formula	space group	case	functional	remark	result
ordered Sr0.75Ca0.25O	Pm-3m	Se at an interstitial site	r2SCAN, against HSE06's band edges	-	defect's donor level, below the conduction-band bottom 3.37 eV; defect's acceptor level, above the valence-band top 3.05 eV; defect's deepest level, from the nearer band edge 1.82 eV
Ca6Sn2O	Fm-3m	Al at an interstitial site	r2SCAN, against HSE06's band edges	-	defect's donor level, below the conduction-band bottom 0.17 eV; defect's acceptor level, above the valence-band top 0.48 eV; defect's deepest level, from the nearer band edge 0.17 eV
Y2MoO6	C2/c	interstitial S	r2SCAN, against HSE06's band edges	-	defect's donor level, below the conduction-band bottom 1.38 eV; defect's acceptor level, above the valence-band top 2.42 eV; defect's deepest level, from the nearer band edge 1.43 eV
pyrochlore Sc2Si2O7	-	Co at an interstitial site	r2SCAN, against HSE06's band edges	-	defect's donor level, below the conduction-band bottom 1.35 eV; defect's acceptor level, above the valence-band top 5.02 eV; defect's deepest level, from the nearer band edge 2.69 eV
Al2BiP	I-42d	Na at an interstitial site	a hydrogen-like model (on r2SCAN+rVV10's band mass)	a hydrogen-like estimate	defect's donor level, below the conduction-band bottom 0.03 eV; defect's deepest level, from the nearer band edge 0.03 eV
o-Zr3N4	-	Tl substitutional on Zr	r2SCAN, against HSE06's band edges	-	defect's donor level, below the conduction-band bottom 1.64 eV; defect's acceptor level, above the valence-band top 0.34 eV; defect's deepest level, from the nearer band edge 0.34 eV
In6MoO12	R-3	O interstitial	r2SCAN, against HSE06's band edges	-	defect's donor level, below the conduction-band bottom 2.17 eV; defect's acceptor level, above the valence-band top 2.19 eV; defect's deepest level, from the nearer band edge 1.50 eV
Sc3Ga5O12	Ia-3d	interstitial Fe	r2SCAN, against HSE06's band edges	-	defect's donor level, below the conduction-band bottom 1.27 eV; defect's deepest level, from the nearer band edge 2.17 eV
MgP2	Pna21	Si substitutional on P	r2SCAN, against HSE06's band edges	-	defect's donor level, below the conduction-band bottom 1.68 eV; defect's deepest level, from the nearer band edge 0.95 eV; defect's acceptor level, above the valence-band top 1.09 eV; defect's classical barrier to capture 0.93 eV; peak energy of the acceptor's emission 0.88 eV
MgZn2S3	Cmc21	H at an interstitial site	r2SCAN, against HSE06's band edges	-	defect's donor level, below the conduction-band bottom 1.53 eV; defect's deepest level, from the nearer band edge 1.53 eV; defect's acceptor level, above the valence-band top 2.30 eV; formation energy of interstitial H⁺ at the valence-band top 0.13 eV
CuHg2AlS4	I-4	H at an interstitial site	a hydrogen-like model (on r2SCAN's band mass)	a hydrogen-like estimate	defect's donor level, below the conduction-band bottom 0.01 eV; defect's deepest level, from the nearer band edge 0.01 eV
Ag2AlBS4	I-4	interstitial C	r2SCAN, against HSE06's band edges	-	defect's donor level, below the conduction-band bottom 2.26 eV; defect's acceptor level, above the valence-band top 1.81 eV; defect's deepest level, from the nearer band edge 1.42 eV
AsS	Pbcn	Cu at an interstitial site	r2SCAN+rVV10, against HSE06's band edges	-	defect's donor level, below the conduction-band bottom 0.37 eV; defect's deepest level, from the nearer band edge 0.37 eV
BaAlBO4	Cm	Pt substitutional on Al	r2SCAN, against HSE06's band edges	-	defect's donor level, below the conduction-band bottom 4.57 eV; defect's acceptor level, above the valence-band top 3.65 eV; defect's deepest level, from the nearer band edge 2.41 eV
Sb16Se21S3	P-1	Ag on Sb's site	r2SCAN+rVV10, against HSE06's band edges	-	defect's donor level, below the conduction-band bottom 1.00 eV; defect's acceptor level, above the valence-band top 0.47 eV; defect's deepest level, from the nearer band edge 0.50 eV
AgBC4N4	P-43m	interstitial H	r2SCAN, against HSE06's band edges	-	defect's donor level, below the conduction-band bottom 3.90 eV; defect's deepest level, from the nearer band edge 2.08 eV; defect's acceptor level, above the valence-band top 4.18 eV; formation energy of interstitial H⁺ at the valence-band top -0.46 eV
beta-CdP2	-	Zn substitutional on P	r2SCAN, against HSE06's band edges	-	defect's donor level, below the conduction-band bottom 1.11 eV; defect's acceptor level, above the valence-band top 1.20 eV; defect's deepest level, from the nearer band edge 1.03 eV; peak of the defect's emission 0.60 eV; defect's classical barrier to capture 0.18 eV
BaHfN2	P4/nmm	K substitutional on Ba	r2SCAN, against HSE06's band edges	-	defect's donor level, below the conduction-band bottom 2.25 eV; defect's acceptor level, above the valence-band top 0.04 eV; defect's deepest level, from the nearer band edge 0.04 eV
zinc blende BN	-	Pt substitutional on B	r2SCAN, against HSE06's band edges	-	defect's donor level, below the conduction-band bottom 3.44 eV; defect's acceptor level, above the valence-band top 3.53 eV; defect's deepest level, from the nearer band edge 2.35 eV
CuGaOS	P21/c	Al at an interstitial site	a hydrogen-like model (on r2SCAN's band mass)	a hydrogen-like estimate	defect's donor level, below the conduction-band bottom 0.03 eV
brownmillerite Sr2In2O5	Ima2	Ni on In's site	r2SCAN, against HSE06's band edges	-	defect's donor level, below the conduction-band bottom 1.79 eV; defect's acceptor level, above the valence-band top 1.49 eV; defect's deepest level, from the nearer band edge 0.81 eV; peak of the defect's emission 0.80 eV; defect's classical barrier to capture 0.23 eV
Ti3SnO8	Immm	Sc substitutional on Ti	r2SCAN, against HSE06's band edges	-	defect's donor level, below the conduction-band bottom 3.14 eV; defect's acceptor level, above the valence-band top 0.24 eV; defect's deepest level, from the nearer band edge 0.24 eV
Zn2SiO4-II	-	As at an interstitial site	r2SCAN, against HSE06's band edges	-	defect's donor level, below the conduction-band bottom 1.01 eV; defect's acceptor level, above the valence-band top 3.92 eV; defect's deepest level, from the nearer band edge 2.32 eV
BeCdGe2As4	I-4	Ni at an interstitial site	r2SCAN, against HSE06's band edges	-	defect's donor level, below the conduction-band bottom 0.83 eV; defect's deepest level, from the nearer band edge 0.19 eV